Calculated properties

compound, space group, case, functional, remark, result
thermal W ALD on W(110) using W((CH3)3CN)2(N(CH3)2)2 followed by CH3CH2I and then H2, -, "doses: 10 Pa for 2 s then 100 Pa for 10 s then 100 Pa for 10 s, with 5 s purges", a mean-field microkinetic model on r2SCAN+rVV10//rev-vdW-DF2 (worse than guessing on published processes), "this model missed its lab check; the model has no sink for the precursor's carbon, so any that stays limits growth; no growth of W, with solid WC favoured; that may be false, as this functional puts deposition too far uphill", net growth per cycle (GPC) of W at 100 °C 0.00 atoms/nm²; net growth per cycle (GPC) of W at 200 °C 0.00 atoms/nm²; net growth per cycle (GPC) of W at 300 °C 0.00 atoms/nm²; net growth per cycle (GPC) of W at 400 °C 0.00 atoms/nm²
InP, -, "(P_{In} + Mg_{In}) complex, charge 0, spin 1/2, about C1 symmetry, nucleus: In with 4 P at 2.54 to 2.61 Å, 6.43 Å from the atom with the most spin", hybrid DFT (HSE06), -, Voronoi spin population of the atom 0.017 electrons; s-projected spin magnetization within the atom's PAW sphere 0.005 electrons; p-projected spin magnetization within the atom's PAW sphere 0.007 electrons; N_d↑ − N_d↓ in the atom's PAW sphere 0.003 electrons
4H-SiC substrate with its polar faces covered by nitrided SiO2, -, "Si atom (bonded to 2 O at 1.65 to 1.66 Å, 1 C at 2.07 Å and 1 Si at 2.46 Å; 1.4 Å from the defect's centre; 1.5 Å into the amorphous SiO2 from the interface at the C face (000-1) of 4H-SiC) at an O vacancy (charge 0; 2.3 Å into the amorphous SiO2 from the interface at the C face (000-1) of 4H-SiC) in a stack", r2SCAN ΔSCF on HSE06 geometries, atoms' shifts narrowly missed their lab check; one small model of the interface; the frozen core made Si's shifts 12% too large in test molecules, ΔE_B(Si 2p) relative to the same atom in the defect-free system -0.54 eV
C on O's site near the interface of amorphous Al2O3 on amorphous InGa3Zn2O8, -, 1.8 Å into the amorphous InGa3Zn2O8 from interface 1, DFT (r2SCAN), one site in one model; one charge is only metastable; the glass itself may hold the carrier; includes a wider rearrangement of the stack; an unsure charge correction; its depth differs with its charge; the same calculation in HSE06 missed its lab check, (+6/+2) charge transition level above the VBM of amorphous InGa3Zn2O8 2.50 eV
diamond cubic Si, Fd-3m, "interstitial Si, net spin 0 μB at charge 0 and 1 μB at charge -1", HSE06 + one-dimensional multiphonon theory, "such values missed their lab check badly, and real capture can be far faster", "electron capture cross-section σ_n at 300 K via direct multiphonon emission, defect charge q = 0 before capture 1e-14 cm²; electron capture cross-section σ_n at 150 K via direct multiphonon emission, defect charge q = 0 before capture 1.8e-14 cm²; electron capture cross-section σ_n at 450 K via direct multiphonon emission, defect charge q = 0 before capture 7.1e-15 cm²; C_n (300 K, direct multiphonon capture, defect charge q = 0 before capture) 2.1e-07 cm³/s; local Arrhenius activation energy of the electron-capture cross-section σ_n at about 300 K, trap charge 0 before capture -0.02 eV"
amorphous oxide with a metal composition of In:Ga:Zn = 2:1:2, -, "Zn atom (bonded to 4 O at 1.91 to 2.00 Å) (the higher in coupling of 2 such), pristine structure from quench run 5", r2SCAN with semicore states, such values missed their lab check; a learned potential made the glass, ⁶⁷Zn C_Q -19.6 MHz
TiAl, P4/mmm, "Ar trapped at a vacancy of Al, Ar next to 4 Ti and 4 Al, including the vacancy's formation, Ar taken from Ar gas, removed Al referred to the pure element", r2SCAN+rVV10 on rescaled r2SCAN geometries, "not checked against measurements; run without spin, though r2SCAN would give the crystal moments", E_sol (no ZPE) 6.80 eV; solution energy E_sol with r²SCAN ZPE 6.84 eV
reaction PtO(Cp)* → Pt(Cp)* + O* on Pt(111), -, -, harmonic transition-state theory on rev-vdW-DF2, this method missed its lab check on barriers, "lg(k_rev/s⁻¹) at 300 °C, site-normalised, unit coverages 6.4"
solid La(C5HMe4)3 (C5HMe4 has SMILES Cc1c(C)c(C)[cH-]c1C), -, "R-3 molecular solid, 2 f.u. in each primitive cell, hypothetical packing borrowed from the analogous cerium compound", rev-vdW-DF2, "this method missed its lab check on differences between like compounds; probably too high, as the crystal has no thermal expansion or disorder", entropy of sublimation at 298 K and 1 bar 238 J/(mol K)
normal spinel Al2MgO4, -, Sn_{Mg}, r2SCAN with HSE06 band edges, a further charge may be stable, most positive stable charge state 2 e; lower end of the stable charge-state range 0.00 e
"hydroxylated monoclinic HfO2(-111), with 2.3 terminal OH and 2.3 bridging OH per nm²", -, "surface Hf atom (bonded to 5 O, and to C of the adsorbate; 1.6 Å below the adsorbate-free surface's top heavy atom) beside intact adsorbed C2H2, coverage 0.76 per nm²", HSE06 ΔSCF on r2SCAN+rVV10 geometries, "its lab check passed, but had no case like this; a bond of the surface opens; less sure for a transition metal in a compound", Hf 4f7/2 binding energy shift relative to the substrate peak -0.23 eV
inward diffusion of Si at the Ir(111) surface, -, "1.7 Si atoms/nm², from its most stable site on the surface to that 2.15 to 4.3 Å deep", BEEF-vdW on rescaled rev-vdW-DF2 geometries, not checked against measurements; the saddle leads to a state with a displaced host atom, overall activation energy (no ZPE) 4.26 eV
oxygen interstitial (O_i) in amorphous Ga-Zn oxide with Ga:Zn = 1:1, -, "site stable as a peroxide at charge 0, O coordinated by Ga (1.92 Å) and Ga (1.93 Å), its partner O by Zn (2.04 Å) and Zn (2.13 Å), with E_F at the CBM and the chemical potential taken from ½O2", hybrid DFT (HSE06), "a learned potential made the glass; not checked against measurements, and a related check on crystals missed; a single hole may be bound too weakly; one site in one model; may include the glass's own relaxation; a lower form of another sort isn't counted", ΔE_f (charge -1) 0.22 eV
NH2-terminated α-cristobalite SiO2(101) at 4.9 NH2 nm⁻², -, "etch step (*O)2SiF2 + HF(g) → (*O)SiF3 + *OH (HF breaking the Si-O back bond, with a neighbouring group of the surface as the proton's relay; once the site has reacted with 1 HF), simulation box with 1.63 nm² in-plane area", transition-state theory on RPBE//r2SCAN+rVV10, "r2SCAN+rVV10 missed its lab check on barriers; the surface is metastable, as it has a lower form", log10 of the elementary-step rate per free surface site in s⁻¹ from the gas at p = 1 Torr and T = 25 °C -7.2; log10 of the elementary-step rate per free surface site in s⁻¹ from the gas at p = 1 Torr and T = 250 °C -3.4; log10 of the elementary-step rate per free surface site in s⁻¹ from the gas at p = 1 Torr and T = 600 °C -1.3; decadic logarithm of the barrier-crossing rate constant in s⁻¹ from the adsorbed state at 25 °C -3.0; decadic logarithm of the barrier-crossing rate constant in s⁻¹ from the adsorbed state at 250 °C 3.2; decadic logarithm of the barrier-crossing rate constant in s⁻¹ from the adsorbed state at 600 °C 6.6
one Zn atom on free-standing monolayer 1H-MoTe2 with O in place of one Te of the upper face, -, -, rev-vdW-DF2 on r2SCAN+rVV10 geometries, not checked against measurements; assumes that the spin changes freely, "through-layer migration barrier for an atom landing on the upper face, relative to its landing site 2.74 eV; permeation barrier through the sheet from the lower side, relative to the adsorption site where the atom lands 2.50 eV"
gaseous TaF4(NHMe), -, name: tetrafluoro(methylamido)tantalum, CCSD(T)//ωB97X-D3(BJ), not checked against measurements, ionisation energy (vertical) 10.54 eV; adiabatic ionisation potential (AIP) 9.39 eV; E(neutral) − E(anion) with both at the neutral equilibrium geometry 0.23 eV; adiabatic electron affinity (AEA) 0.76 eV; vertical detachment energy (VDE) of the anion 1.39 eV
pre-reactive complex in the gas-phase reaction of ReCl5 with (CH3)3CNH2 forming Re((CH3)3CNH)Cl4 and HCl, -, S = 1, PBE0-D3(BJ)//ωB97X-D3(BJ) (ωB97X-V for some structures), not checked against measurements; strong spin-orbit coupling is left out, ΔH_298 with respect to the isolated reactants -125.7 kJ mol⁻¹
"aqueous HF/H3O⁺ cleavage of the Ge–Ge bond in Ge(OH)3–GeH3, a cluster model for germanium", -, "with 3 extra water molecules treated explicitly, 1 mol L⁻¹ preassembled etchant, via an associative pathway", r2SCAN-D4/SMD//B3LYP-D4, this method missed its lab check, "Gibbs free energy of the reactant complex relative to the separated reactants at 25 °C 10.6 kJ mol⁻¹; ΔG‡(TS1) relative to separated reactants (Ge–F formation + 2 H transfers, 25 °C) 37.6 kJ mol⁻¹; Gibbs free energy at 25 °C of adduct intermediate Int1 referenced to the infinitely separated reactants 13.9 kJ mol⁻¹; free energy of the second transition state (Ge–Ge bond breaking, 2 hydrogen transfers) with respect to the isolated reactants at 25 °C 170.8 kJ mol⁻¹; free energy of intermediate 2, with the bond cleaved and a new group on the centre, relative to the isolated reactants at 25 °C 168.3 kJ mol⁻¹; ΔG(separated reactants → product complex) at 25 °C 18.3 kJ mol⁻¹"
an extra O atom in amorphous Ti47N33O20, -, "in one cell, at the most stable site, with nearby atoms Ti 1.88, Ti 1.92, Ti 2.02, Ti 2.09 Å away, without zero-point energy", PBEsol on rescaled r2SCAN geometries, not checked against measurements; a learned potential made the glass, lowest site solution energy per atom referenced to gaseous O2 in its triplet state -4.64 eV
RuAl(110) (clean surface), -, "C atom (bonded to H and 2 C, and to Ru of the surface; one of 3 alike) of intact adsorbed pyridine, adsorbed at a surface density of 1.00 × 10¹⁴ per cm²", r2SCAN ΔSCF on r2SCAN+rVV10 geometries, not checked against measurements, "core-level C 1s binding-energy shift (relative to C bonded to H and 2 C in gaseous pyridine, a mean over 3 such atoms, after adding the adsorbate-free surface's work function) -1.91 eV; initial-state part of the C 1s shift (relative to C bonded to H and 2 C in gaseous pyridine, a mean over 3 such atoms, after adding the adsorbate-free surface's work function) 1.05 eV; final-state (screening) part of the C 1s shift (relative to C bonded to H and 2 C in gaseous pyridine, a mean over 3 such atoms, after adding the adsorbate-free surface's work function) -2.96 eV"
interstitial carbon in the asymmetric Σ17 (1 -5 5)/(-7 -1 1) boundary with 61.9° misorientation in fluorite-structured CoSi2, -, "MLIP stability rank 56/107 (rank 1 most stable), solute coverage 0.99 atoms/nm²", DFT (r2SCAN), not checked against measurements; may depend on the cell's size, segregation energy E_seg referenced to the lowest-energy site in bulk CoSi2 (negative = favorable) 0.85 eV
an O vacancy near the interface of HfO2/SiO2 on Si(001), -, "1.7 Å into the amorphous SiO2 from interface 3, the second interface of SiO2 with HfO2, at a site bonded to 2 Si, Fermi level at the VBM of Si, against O2 molecules", DFT (r2SCAN), one site in one model; not converged with the cell's size; not checked against measurements, "ΔE_f, charge state +2 6.54 eV"
4H-CSi, -, "(Si_{C} + F_{C}) complex, 4H polytype, charge 0, spin 1/2, on the quasi-cubic site of C and the quasi-cubic site of C, about C1 symmetry, nucleus: Si with 2 C at 1.88 to 1.91 Å and 2 Si at 2.21 to 2.45 Å, 3.21 Å from the atom with the most spin", hybrid DFT (HSE06), -, Voronoi spin population of the atom 0.063 electrons; s-projected spin magnetization within the atom's PAW sphere 0.007 electrons; p-projected spin magnetization within the atom's PAW sphere 0.003 electrons; N_d↑ − N_d↓ in the atom's PAW sphere 0.014 electrons
tetragonal (P4mm) KNbO3(001) sandwiched between SrO-terminated SrMoO3(001) electrodes under short-circuit conditions, -, "17 cation planes thick, ending in NbO2, cubic perovskite SrMoO3 strained to fit the film, started as one domain, polarity named as it started, planes counted from the interface that the polarization points away from", r2SCAN+rVV10, "not checked against measurements; the film split into two opposed domains, so its polarization and field are only means", local density of states at the Fermi energy in cation plane 7 0.42 per eV per cation; local density of states at the Fermi energy in cation plane 8 0.0074 per eV per cation; local density of states at the Fermi energy in cation plane 9 0.73 per eV per cation; local density of states at the Fermi energy in cation plane 10 0.011 per eV per cation; local density of states at the Fermi energy in cation plane 11 0.90 per eV per cation; local density of states at the Fermi energy in cation plane 12 0.011 per eV per cation